DFT results

PBE gives La3YO6 in P3m1 (remark: doubtful) a hole effective mass (harmonic mean over directions) of 2.507 mₑ.
r²SCAN gives GeSn5N8 in F-43m (+1.5% uniaxial strain along [001]) (remark: doubtful) a hole effective mass (harmonic mean over directions) of 0.773 mₑ.
PBE gives MgCdAl₄O₈ (magnesium cadmium aluminum oxide) in F4̄3m, cubic (remark: doubtful) a hole effective mass (harmonic mean over directions) of 1.062 mₑ.
r²SCAN predicts that SiZr₂TiO₈ in C2/m, monoclinic has a hole effective mass (harmonic mean over directions) of 1.988 mₑ.